First-principles data

CaInGe (P63/mmc)
functional: LDA
formation energy: -0.51 eV per atom

tetragonal TaNb₂Ge₂ (P4/mbm), As(Ge), 1 in 12
functional: r2SCAN
density of states within about 0.4 eV of the Fermi level: 0.525 states/eV per atom